At the transition-state theory on RPBE level, a lone molybdenum atom on copper (100) carrying 25% of a monolayer of chlorine (remark: not checked against measurements; the added element's arrangement is assumed; the prefactor is assumed, and may be tenfold off) shows a Γ_hop per path in the easiest direction at 25 °C of 1.9e-19 s⁻¹, a Γ_hop per path in the easiest direction at 100 °C of 5e-13 s⁻¹, a Γ_hop per path in the easiest direction at 250 °C of 1.2e-05 s⁻¹ and a Γ_hop per path in the easiest direction at 400 °C of 0.15 s⁻¹.